compound  case  method  remark  initial-state chemical shift of the Ga 1s binding energy from its mean in the defect-free film [eV]  Ga 1s binding energy shift without final-state effects, relative to the same atom in the absence of the defect [eV]
gallium zinc oxide (amorphous, 5 Ga per 1 Zn)  Ga atom (bonded to 4 O; 2.97 Å from the defect) at an O vacancy with one H 4.0 Å away (charge +1; as H on metal; the missing O was bonded to 3 Ga; the metals nearest to the vacant site are Ga at 1.7 Å, Ga at 2.1 Å, Ga at 2.4 Å, Ga at 3.0 Å and Ga at 3.4 Å)  r²SCAN  not checked against measurements; a learned potential made the glass; includes a lasting rearrangement of the glass; without the cell's charged background, about 0.2 eV higher per unit of positive charge; with the core hole its sign may differ  0.25  0.43
amorphous mixed oxide of indium, gallium and zinc in the atomic proportions 1:4:1  Ga atom (bonded to 5 O; 3.78 Å from the defect) at an O vacancy (charge 0; the missing O was bonded to 2 Ga and 1 Zn; nearest metals Ga at 1.6 Å, Zn at 1.7 Å, Ga at 2.2 Å, Ga at 2.6 Å and In at 3.3 Å)  r²SCAN  not checked against measurements; a learned potential made the glass; with the core hole its sign may differ  -0.01  -0.06
indium gallium oxide (amorphous, 1 In per 2 Ga)  Ga atom (bonded to 5 O; 2.52 Å from the defect) at an O vacancy (charge +2; the missing O was bonded to 3 In and 1 Ga; nearest metals In at 2.3 Å, In at 2.3 Å, Ga at 2.5 Å, In at 2.9 Å and Ga at 3.6 Å)  r²SCAN  not checked against measurements; a learned potential made the glass; includes a lasting rearrangement of the glass; without the cell's charged background, about 0.2 eV higher per unit of positive charge; with the core hole its sign may differ  -0.09  0.12
indium gallium oxide (amorphous, 1 In per 5 Ga)  Ga atom (bonded to 4 O; 2.44 Å from the defect) at interstitial H (charge -1; as H on metal; nearest metals Ga at 1.6 Å, Ga at 2.3 Å, Ga at 2.4 Å, Ga at 2.8 Å and Ga at 3.0 Å)  r²SCAN  not checked against measurements; a learned potential made the glass; usually not the lowest form at this charge; without the cell's charged background, about 0.2 eV higher per unit of positive charge; with the core hole its sign may differ  -0.59  -0.10
amorphous Ga2O3  Ga atom (neighbours O at 1.83, 1.86 and 1.87 Å; H at 1.55 Å; nearest metal Ga at 3.04 Å; 1.55 Å from the defect) at an O vacancy with one H 2.9 Å away (charge -1; as H on metal; the missing O was bonded to 3 Ga; the metals nearest to the vacant site are Ga at 1.3 Å, Ga at 1.6 Å, Ga at 2.6 Å, Ga at 3.5 Å and Ga at 3.5 Å)  r²SCAN  not checked against measurements; a learned potential made the glass; metals trap two of the electrons; without the cell's charged background, about 0.2 eV higher per unit of positive charge; with the core hole its sign may differ  0.20  0.12
gallium zinc oxide (amorphous, 2 Ga per 1 Zn)  Ga atom (bonded to 4 O; 3.73 Å from the defect) at an O vacancy (charge 0; the missing O was bonded to 2 Ga and 1 Zn; nearest metals Ga at 1.6 Å, Zn at 1.8 Å, Ga at 2.3 Å, Ga at 2.5 Å and Zn at 3.4 Å)  r²SCAN  not checked against measurements; a learned potential made the glass; with the core hole its sign may differ  0.15  0.36
amorphous mixed oxide of indium, gallium and zinc in the atomic proportions 2:3:1  Ga atom (neighbours O at 1.82, 1.82, 1.82 and 1.91 Å; nearest metal Zn at 3.04 Å; 2.25 Å from the defect) at an O vacancy (charge +2; the missing O was bonded to 2 In, 1 Ga and 1 Zn; nearest metals In at 2.1 Å, Ga at 2.2 Å, In at 2.3 Å, Zn at 2.6 Å and In at 3.2 Å)  r²SCAN  not checked against measurements; a learned potential made the glass; without the cell's charged background, about 0.2 eV higher per unit of positive charge; with the core hole its sign may differ  0.12  0.41